Calculated properties

When AgAlTeS (Cc) is calculated with the study of doping limits (r²SCAN, against HSE06's band edges), the n-type doping limit below the conduction-band bottom is 1.05 eV, the p-type doping limit above the valence-band top is 0.09 eV and the lower doping limit is 0.09 eV.
We ran the study of doping limits (r²SCAN+rVV10, against HSE06's band edges) on CaAl2Si2-type BaMg₂As₂ (P-3m1) and found that its n-type doping limit below the conduction-band bottom is -0.707 eV and its p-type doping limit above the valence-band top is -0.05 eV.